Computed values

Task: estimate the r²SCAN result for Bi$_{2}$O$_{2}$IBr in Pmn2$_{1}$ (remark: doubtful).
Answer: hole mass (harmonic mean over directions) 1.491 m_e